{"compound": "scandium-doped HfO2 in the polar Pca2_1 phase, Sc on 6.25% of cation sites with compensating V_O on 1.56% of O sites", "system": "(111) film at -1% biaxial strain, one quasi-random Hf30Sc2O63 cell", "method": "r2SCAN+rVV10", "average transverse effective charge Z*T of Sc [e]": 3.90, "average transverse effective charge Z*T of Hf [e]": 5.18, "average transverse effective charge Z*T of O [e]": -2.59}